* HgBr2 (P-3m1), sheet, 4 layers: HSE06+D3 IP 7.7 eV
* monoclinic KBiO₂ (100) (C2/c), 15.9 Å film: LDA IP 5.5 eV
* monoclinic Pb₃SSe₂ (010) (P2₁/m), 4.3 Å film: HSE IP 5.2 eV
* monoclinic ordered In₀.₆Ga₀.₄As₀.₈Sb₀.₂ (010) (Cm), 4.2 Å film: r²SCAN IP 5.3 eV
* α-cristobalite GeO₂ (100), 12.5 Å film: LDA IP 8.3 eV
* HgSnSe (P3m1), (11-20) surface, 6.2 Å film: TASK IP 5.0 eV
* Mg2PbS3, (11-20) film, about 8 Å thick (on the ordered crystal's own axes), with Sn for the outermost Pb: HSE03 IP 5.4 eV
* InGa2Sb3 (Cmc21), (110) surface, 8.6 Å film: TASK IP 4.8 eV
* monoclinic ordered Si₀.₅Ge₀.₅ (010) (Cm), 7.9 Å film, hydrogen-capped: HSE06@PBE IP 4.9 eV
* orthorhombic FrCuO₂ (100) (Cmcm), 13.7 Å film: r2SCAN+D4 IP 3.7 eV
* tetragonal CdO (100) (I4/mcm), 7.6 Å film: LDA IP 5.4 eV
* orthorhombic CaO₂ (100) (Pna2₁), 7.0 Å film: GGA-PBEsol IP 4.4 eV